When TiNb2CN2 (P-3m1) is calculated with HSEsol, the lowest optical phonon frequency at Γ (imaginary shown as negative) is 161.9 cm-1.
When CsCl-type CoAl (+3% [001]/[110] shear strain) is calculated with LDA, the lowest optical phonon frequency at Γ (imaginary shown as negative) is 329.3 cm-1.
We ran r²SCAN on BaRuFeS6 (P-6m2) and found that its lowest optical phonon frequency at Γ (imaginary shown as negative) is 26.57 cm-1.
We ran PET-OMAD-S (machine-learned potential) on ReB2-type RuB2 (P63/mmc) (+2% uniaxial strain along [0001]) and found that its lowest optical phonon frequency at Γ (imaginary shown as negative) is 180.2 cm-1.
When SrAlF6 (Fm-3m) is calculated with GGA-PBEsol, the lowest optical phonon frequency at Γ (imaginary shown as negative) is 34.34 cm-1.
When Cd2ZnSe3 (Cc) is calculated with HSE, the lowest optical phonon frequency at Γ (imaginary shown as negative) is 40.60 cm-1.
We ran HSE12 on CrAu2Pd (P4/mmm) and found that its lowest optical phonon frequency at Γ (imaginary shown as negative) is 96.95 cm-1.
We ran GGA-PBEsol on VSe (P6_3/mmc) (uniaxial strain ε = +2% along [0001]) (remark: not the ground state) and found that its lowest optical phonon frequency at Γ (imaginary shown as negative) is 146.2 cm-1.
We ran SOGGA11 on LaYS2 (P4/mmm) and found that its lowest optical phonon frequency at Γ (imaginary shown as negative) is 86.02 cm-1.
When Ni5SbTe2 (I4/mmm) is calculated with r²SCAN+rVV10, the lowest optical phonon frequency at Γ (imaginary shown as negative) is 69.28 cm-1.
We ran GGA-PBEsol on Ca6S5Se (C2/m) (6 GPa) and found that its lowest optical phonon frequency at Γ (imaginary shown as negative) is 133.1 cm-1, its mean electronic dielectric constant ε_∞ is 5.595 and its long-wavelength index of refraction (isotropic average) is 2.365.
We ran r²SCAN on BaNiO3 (P63mc) (-3% uniaxial strain along [11-20]) (remark: doubtful) and found that its lowest optical phonon frequency at Γ (imaginary shown as negative) is 33.97 cm-1, its mean electronic dielectric constant ε_∞ is 5.643 and its long-wavelength index of refraction (isotropic average) is 2.376.
When SnGe13 (I-4m2) is calculated with PET-OMat-S (machine-learned potential), the lowest optical phonon frequency at Γ (imaginary shown as negative) is 41.72 cm-1, the Tr(κ_L)/3 at 300 K is 22.25 W/mK, the 300 K lattice thermal conductivity (LTC) transverse to the c axis is 26.14 W/mK and the orientation-averaged phonon thermal conductivity at 300 K for isotopically pure material is 24.12 W/mK.
When AsTe2 (C2/m) is calculated with vdW-DF3-opt1, the lowest optical phonon frequency at Γ (imaginary shown as negative) is 47.21 cm-1.
We ran r²SCAN on InPS3Se (P1) and found that its lowest optical phonon frequency at Γ (imaginary shown as negative) is 64.37 cm-1, its mean electronic dielectric constant ε_∞ is 5.400 and its long-wavelength index of refraction (isotropic average) is 2.324.
When TiAu2Ga (Fm-3m) is calculated with PET-OMAD-S (machine-learned potential), the lowest optical phonon frequency at Γ (imaginary shown as negative) is 82.95 cm-1.
We ran MACE-MPA-0 (machine-learned potential) on Ba2SrMn2O8 (R-3m) (ε_biax = +1.5% in the (0001) plane) and found that its lowest optical phonon frequency at Γ (imaginary shown as negative) is -79.61 cm-1.
When Mg2SnSiN4 (I-42m) (10 GPa) is calculated with GGA-PBEsol, the lowest optical phonon frequency at Γ (imaginary shown as negative) is 197.8 cm-1, the Tr(κ_L)/3 at 300 K is 53.16 W/mK, the 300 K lattice thermal conductivity (LTC) transverse to the c axis is 57.51 W/mK, the κ_ph ∥ c at 300 K is 44.45 W/mK and the orientation-averaged phonon thermal conductivity at 300 K for isotopically pure material is 59.44 W/mK.
We ran GGA-PBEsol on Y2BiO2 (I4/mmm) (ε_biax = -1.2% in the (100) plane) and found that its lowest optical phonon frequency at Γ (imaginary shown as negative) is 64.96 cm-1.
When Cu3AsSe3S (R3m) (1 GPa) is calculated with GGA-PBEsol, the lowest optical phonon frequency at Γ (imaginary shown as negative) is 57.55 cm-1.
When RhCu2Zn3 (P4/mmm) is calculated with MACE-MPA-0 (machine-learned potential), the lowest optical phonon frequency at Γ (imaginary shown as negative) is 95.95 cm-1.
When HgMn3S2Te2 (R3m) is calculated with GGA-PBEsol (remark: not the ground state), the lowest optical phonon frequency at Γ (imaginary shown as negative) is 21.33 cm-1.
When hexagonal-diamond Ge (uniaxial strain ε = +1% along [1-100]) is calculated with GGA-PBEsol, the lowest optical phonon frequency at Γ (imaginary shown as negative) is 50.05 cm-1.
We ran HSE on MgPtPd2 (P4/mmm) (-1% biaxial strain in the (001) plane) and found that its lowest optical phonon frequency at Γ (imaginary shown as negative) is 124.2 cm-1.
We ran GGA-PBEsol on RbC2O2 (C2/m) and found that its lowest optical phonon frequency at Γ (imaginary shown as negative) is 63.41 cm-1, its mean electronic dielectric constant ε_∞ is 2.660 and its long-wavelength index of refraction (isotropic average) is 1.631.
When RbAu3Si (R3m) (ε_biax = +0.5% in the (11-20) plane) is calculated with PET-OMat-S (machine-learned potential), the lowest optical phonon frequency at Γ (imaginary shown as negative) is 31.12 cm-1.
We ran HISS on MgIn2Se4 (I-42m) (-0.8% biaxial strain in the (110) plane) and found that its lowest optical phonon frequency at Γ (imaginary shown as negative) is 69.15 cm-1.
When CaAu2AgZn2 (P-3m1) is calculated with HSE, the lowest optical phonon frequency at Γ (imaginary shown as negative) is 55.03 cm-1.
When RuRh4Ga5 (P4/mmm) is calculated with SevenNet-0 (machine-learned potential), the lowest optical phonon frequency at Γ (imaginary shown as negative) is 45.66 cm-1.
When Rh10SnPb (C2/m) (-1% uniaxial strain along [100]) is calculated with r²SCAN, the lowest optical phonon frequency at Γ (imaginary shown as negative) is 70.82 cm-1.
We ran r²SCAN on SnSi6C (Pm) (ε_biax = -2.25% in the (100) plane) (remark: doubtful) and found that its lowest optical phonon frequency at Γ (imaginary shown as negative) is -51.86 cm-1.
When MgLa3Y2 (P4/mmm) is calculated with GGA-PBEsol, the lowest optical phonon frequency at Γ (imaginary shown as negative) is 50.54 cm-1, the phonon contribution to the basal-plane electrical resistivity at 300 K is 67.28 μΩ cm, the c-axis electron-phonon resistivity at 300 K is 127.3 μΩ cm, the total EPC strength λ is 0.742 and the electronic mean free path ℓ at 300 K is 1.942 nm.